Computed values

Zn₃Mg₃Hg₂Cd₂Se₁₀ in Pm, #6
functional: DFT-HSE06
remark: doubtful: it includes the strain energy of another functional's geometry
E_mix (ref. CdHgZn₃Se₅ and CdHgMg₃Se₅, both R3m): 3.817 meV per atom